formula	symmetry	system	functional	calculated band gap [eV]
Sr2HfZrO6	P4/mbm	-1.2% biaxial strain in the (001) plane	HSE06@PBE	5.70
LiCu3Al4O8	C2	-	PBEsol+D3	1.24